DFT results

Within LDA, InCdLiSe$_{3}$ in Cm (-1.2% biaxial strain parallel to (001)) is found to have a V/N of 25.3 Å³/atom.
Within HSE06, β-GaAlO$_{3}$ (remark: doubtful: it includes the strain energy of another functional's geometry) is found to have a mixing enthalpy with respect to C2/m Ga$_{2}$O$_{3}$ and C2/m Al$_{2}$O$_{3}$ of 18.08 meV/atom.